ScInN2 (space group P4/nmm)
functional: DFT (PBEsol)
calculated minimum vertical band gap: 0.538 eV

Ti3Pt2Ga (space group P4/mmm)
functional: DFT-LDA
remark: without LO-TO splitting
ω_max(Γ): 301 cm^-1

PdPbF6 (space group R-3), (0001) plane strained biaxially by +2%
functional: r2SCAN meta-GGA
c lattice constant: 14.96 Å
ρ: 5.608 g cm⁻³
average nearest-neighbor distance ⟨d_NN⟩: 1.986 Å
minimum distance from Pb to its nearest neighbors: 2.458 Å
distance from Pb to its farthest first-shell neighbor: 2.458 Å
out-of-plane strain normal to (0001): -1.410 %

BaSn2Te3 (space group P-3m1)
functional: DFT (PBEsol)
remark: doubtful
mean electronic dielectric constant ε_∞: 17.36
long-wavelength refractive index n_∞ averaged over polarisation directions: 4.166

GdNbO4 (space group P2/c)
functional: TASK
total magnetic moment per atom: 1.17 μ_B/atom

Fe2NiPb (space group F-43m)
functional: r²SCAN+rVV10
total magnetic moment per atom: 1.43 μ_B/atom

HfZrLiAg (space group P4mm)
functional: r²SCAN+SOC
volume: 19.8 Å³/atom

Co2Zn2Ge (space group P-3m1)
functional: RPA@PBEsol
remark: doubtful: it includes the strain energy of another functional's geometry
formation enthalpy: -0.02 eV/atom

MgPt2Ni (space group Cmmm), sheared by +2.25% between the [010] and [100] axes
functional: DFT-LDA
N(E) within ~0.2 eV of E_F: 1.020 states/eV per atom
average v_F: 3.458 10⁵ m/s
largest single-site spin moment (m_max): 0.000 μB

Zr2AuZn (space group P4mm)
functional: DFT (PBEsol)
direction-averaged resistivity scaling figure of merit (ρ_0λ): 17.86 10⁻¹⁶ Ω m²
in-plane ρλ product: 14.02 10⁻¹⁶ Ω m²
ρλ along the c-axis: 39.48 10⁻¹⁶ Ω m²
ν_H: 0.349
polycrystalline longitudinal sound velocity: 4.343 km/s
v_t (polycrystal): 2.092 km/s

Rh2Ni2Mg3In (space group Fmmm)
functional: HSE06 hybrid DFT
volume: 14.6 Å³/atom

TiNiCu (space group Cmcm)
functional: AM05
remark: doubtful: it includes the strain energy of another functional's geometry
formation enthalpy: -0.25 eV/atom

Nb5Fe (space group P4/mmm), (001) plane strained biaxially by +1.6%, remaining dimensions unchanged
functional: MEAM (force field)
remark: without LO-TO splitting
ω_max(Γ): 206 cm^-1

Ti2Au (space group I4/mmm)
functional: r2SCAN meta-GGA
formation enthalpy: -0.38 eV/atom

In2GaNSb2 (space group P3m1)
functional: HSE06 hybrid DFT
remark: doubtful: it includes the strain energy of another functional's geometry
formation enthalpy: 0.18 eV/atom

La3In2Ga (space group P-3m1), -1.5% strain applied along the [11-20] axis
functional: HSE06 hybrid DFT
calculated band gap: 0.00 eV

Pt3TeS3Se2 (space group Cm)
functional: rVV10
lowest zone-center optical phonon frequency (negative if imaginary): 70.07 cm^-1

La3Ge (space group Pm-3m)
functional: HSE06 hybrid DFT
remark: doubtful
average v_F: 4.210 10⁵ m/s

Mo6RuAl (space group Pm-3)
functional: DFT (PBEsol)
B_0: 263 GPa

Hg4SSeTe2 (space group I-42m), -1.2% strain applied along the [110] axis
functional: PET-OMat-S+D3(BJ) (machine-learned potential)
lowest zone-center optical phonon frequency (negative if imaginary): 10.20 cm^-1

ilmenite-type zinc metastannate, +3.6% strain applied along the [0001] axis
functional: r2SCAN meta-GGA
E(ε) − E(0): 8.330 meV/atom
σ (uniaxial, tension positive): 6.537 GPa

YCuNiB2C (space group I-4m2)
functional: DFT (PBEsol)
stiffness matrix element C33: 300.6 GPa
stiffness matrix element C44: 60.09 GPa
orientationally averaged unscreened plasma frequency: 4.774 eV
free-carrier plasma energy in the ab plane: 4.995 eV
ω_p ∥ c: 4.299 eV
direction-averaged resistivity scaling figure of merit (ρ_0λ): 10.45 10⁻¹⁶ Ω m²

cubic barium fluoride, relaxed from the fluorite structure
functional: HSE06+BSE
binding energy of the lowest Q = 0 exciton: 1.278 eV
first bright exciton energy E_X: 7.564 eV
refractive index n at 589 nm with electron-hole interaction: 1.626
expt.: refractive index = 1.475 (at 589 nm, 298 K)

Sc5N4 (space group R-3m)
functional: rVV10
volume: 13.2 Å³/atom

TaRuNiAl (space group F-43m)
functional: HISS
calculated band gap: 0.00 eV

lithium gallium telluride (space group P-4m2)
functional: DFT (PBEsol)
lowest zone-center optical phonon frequency (negative if imaginary): 48.76 cm^-1
κ_l,avg (300 K): 7.716 W/mK
κ_L perpendicular to c at room temperature: 9.861 W/mK
c-axis component of the lattice thermal conductivity tensor at room temperature: 3.426 W/mK
average lattice thermal conductivity of the isotopically pure crystal at room temperature: 7.980 W/mK

CaPbF4 (space group P4/mmm)
functional: HSE06 hybrid DFT
remark: doubtful: it includes the strain energy of another functional's geometry
enthalpy of mixing ΔH_mix from the Fm-3m end members CaF2 and PbF2: 20.64 meV/atom

lithium hafnium chloride (space group R-3), -3% strain along the [11-20] axis, no transverse cell relaxation
functional: rVV10
E(ε) − E(0): 3.398 meV/atom
σ (uniaxial, tension positive): -1.699 GPa

4H-tin disulfide (space group P6_3mc), (0001) plane strained biaxially by +2%
functional: HSE06+D3(BJ)
calculated minimum vertical band gap: 2.375 eV
expt.: unstrained SnS2 (CdI2 type (C6), P-3m1): smallest direct gap = 2.88 eV (direct transition, optical absorption)

HfZrSi2O8 (space group I-4), (001) plane strained biaxially by +1.2%
functional: DFT (PBEsol)
lowest zone-center optical phonon frequency (negative if imaginary): 168.0 cm^-1
κ_l,avg (300 K): 11.84 W/mK
κ_L perpendicular to c at room temperature: 12.80 W/mK
c-axis component of the lattice thermal conductivity tensor at room temperature: 9.924 W/mK
average lattice thermal conductivity of the isotopically pure crystal at room temperature: 11.94 W/mK

Ta4Au (space group I4/m)
functional: DFT (PBEsol)
volume: 17.5 Å³/atom

BaSr3C8 (space group C2)
functional: HSE06 hybrid DFT
calculated band gap: 3.63 eV